InGaZnO₄ in a low-density amorphous state at 5.53 g/cm³, Ga atom (neighbours O at 1.83, 1.84 and 1.88 Å; H at 1.65 Å; nearest metal In at 3.02 Å; 1.65 Å from the defect) at an O vacancy holding one H (charge +1; as H on metal; the missing O was bonded to 2 In, 1 Ga and 1 Zn; nearest metals Ga at 1.8 Å, In at 2.2 Å, In at 2.6 Å, Zn at 3.6 Å and Zn at 3.7 Å) / r²SCAN (remark: such values missed their lab check; a learned potential made the glass; includes a lasting rearrangement of the glass) / ⁷¹Ga C_Q: 12.7 MHz / η (EFG): 0.77
Ga₂O₃ (amorphous), Ga atom (bonded to 5 O; to 4 O without the defect; 3.31 Å from the defect) at interstitial H (charge -1; as H on metal; nearest metals Ga at 1.6 Å, Ga at 2.2 Å, Ga at 2.5 Å, Ga at 2.6 Å and Ga at 3.2 Å) / r²SCAN (remark: such values missed their lab check; a learned potential made the glass; usually not the lowest form at this charge; includes a lasting rearrangement of the glass) / ⁷¹Ga C_Q: -14.6 MHz / η (EFG): 0.54
amorphous multicomponent oxide with In, Ga and Zn cations in a mole ratio of 1:2:1, Ga atom (bonded to 4 O; 2.96 Å from the defect) at interstitial H (charge -1; as a hydroxyl; nearest metals Ga at 2.5 Å, Ga at 2.6 Å, Ga at 2.9 Å, Ga at 3.0 Å and Zn at 3.2 Å) / LAK on r²SCAN geometries (remark: such values missed their lab check; a learned potential made the glass; metals trap two of the electrons, and in HSE06 such forms are almost never as stable as charge +1) / ⁷¹Ga C_Q: 18.5 MHz
amorphous In-Ga-Zn oxide (In:Ga:Zn = 1:3:2), Ga atom (bonded to 4 O and 1 H; to 5 O without the defect; 1.82 Å from the defect) at an O vacancy holding two H (charge 0; as two H on metals; the missing O was bonded to 1 Ga and 3 Zn; nearest metals Ga at 1.8 Å, Zn at 2.0 Å, Zn at 2.2 Å, Zn at 2.2 Å and Ga at 3.0 Å) / LAK on r²SCAN geometries (remark: such values missed their lab check; a learned potential made the glass) / ⁷¹Ga C_Q: 20.5 MHz